Calculated properties

According to B3LYP-D4/C-PCM, the first transition state in the aqueous cleavage of the Ge-O bond of Ge(OH)3-OSiH3 (a cluster model of SiGe's oxide) by OH⁻ (2 further explicit waters, etchant at 1 mol/L, associative path; at this point: Ge-O forms and H transfer) has a Ge(central)–O(leaving) bond length of 1.826 Å, a magnitude of the imaginary wavenumber of 105 1/cm, a Ge-O distance (forming bond) of 2.281 Å and an angle of the bond being formed to the leaving-group bond of 173 °. According to DFT-r2SCAN, an O atom (bonded to 1 In, 2 Ga and 1 Zn; 2.88 Å from the defect) at an O vacancy holding one H (charge -1; as H on metal; the missing O was bonded to 2 In and 1 Zn; nearest metals In at 1.5 Å, In at 1.8 Å, Zn at 2.1 Å, Ga at 3.3 Å and Zn at 3.5 Å) in amorphous InGaZnO4 of low density (5.24 g/cm³) (remark: such values missed their lab check; a learned potential made the glass; it may ionize in a larger cell; metals trap two of the electrons, and in HSE06 such forms are almost never as stable as charge +1) has a NQCC C_Q for ¹⁷O of 4.06 MHz and a η_Q of 0.67. At the level of a mean-field microkinetic model on rev-vdW-DF2 (worse than guessing on published processes), thermal ALD of Mo on Mo(321) from Mo(PhEt)2, then CH3OH (doses: 10 Pa for 2 s then 100 Pa for 10 s, with 5 s purges, PhEt: ethylbenzene) (remark: this model missed its lab check; every site acts as a step edge in the model; the precursor already loosens a ligand as it lands; the model has no sink for the precursor's carbon, so any that stays limits growth; saturation is unsure, as dense layers rebuild the surface; no growth of Mo, with solid C favoured; that may be false, as this functional puts deposition too far uphill) shows a net Mo GPC at 100 °C of 0.00 atoms/nm², a net Mo GPC at 200 °C of 0.00 atoms/nm², a net Mo GPC at 300 °C of 0.00 atoms/nm² and a net Mo GPC at 400 °C of 0.00 atoms/nm². According to PBEsol + dilute-defect thermodynamics, the Al-Hf compound Al3Hf (#139) (Al-rich by 0.2 at.%, D0_22 phase) (remark: the same calculation in r2SCAN missed its lab check on diffusion in compounds; a lower path may exist) has an effective activation energy of diffusion perpendicular to the c axis at 300 °C, Hf interstitial mechanism, formation and migration included of 5.07 eV. According to HSE06 on r²SCAN geometries, an O atom (bonded to 1 In and 2 Ga; to 2 In and 2 Ga without the defect; 2.29 Å from the defect) at interstitial H (charge -1; as a hydroxyl; nearest metals In at 2.4 Å, Ga at 2.5 Å, In at 2.8 Å, In at 2.8 Å and In at 3.2 Å) in amorphous mixed oxide of indium, gallium and zinc in the atomic proportions 2:1:1 (remark: such values missed their lab check; a learned potential made the glass; it may ionize in a larger cell; metals trap two of the electrons, and in HSE06 such forms are almost never as stable as charge +1; includes a lasting rearrangement of the glass; the sign means little, as η is near 1) has a NQCC C_Q for ¹⁷O of -3.65 MHz. According to harmonic transition-state theory on optB88-vdW//rev-vdW-DF2, Mo(NH3)I2* dissociation to MoI2* + NH3* on β-Mo2N(001) (Mo/N termination) (remark: the same calculation in rev-vdW-DF2 missed its lab check on barriers; the program warned about an electronic state; the barrier may be far too high, as the path may not begin at the reactant's lowest pose) has a log10 of the reverse rate constant in s⁻¹ at 300 °C, per site at unit coverages of 5.9. According to r²SCAN+rVV10, the reaction O-H* + BCl3 + MeNH2 → O-BCl2* + MeNH2·HCl (first ligand exchange) on α-cristobalite SiO2(101) with 4.9 single silanols per nm² (1.63 nm² cell) (remark: this method missed its lab check on barriers; a barrierless path may exist; a higher saddle may lie on the way; the saddle covers only a later part of the step) has an E_act, referenced to the start of the path of 0.19 eV, an E_TS relative to the separated reactants of -2.48 eV and an overall barrier height including desorption, max(E_j − E_i) over all states i and later states j of 1.43 eV. According to DFT-r2SCAN, a Ga atom (bonded to 5 O; 3.92 Å from the defect) at interstitial H (charge +1; as a hydroxyl; nearest metals Ga at 2.3 Å, Ga at 2.5 Å, Ga at 2.5 Å, Ga at 2.7 Å and Ga at 3.2 Å) in amorphous In-Ga mixed oxide with a molar In-to-Ga ratio of 1:5 (remark: not checked against measurements; a learned potential made the glass; without the cell's charged background, about 0.2 eV higher per unit of positive charge; with the core hole its sign may differ) has a Ga 1s binding energy shift in the initial-state approximation, relative to the Ga mean in the pristine film of -0.38 eV and an initial-state contribution to the Ga 1s binding energy shift, referenced to the same atom with no defect present of 0.11 eV.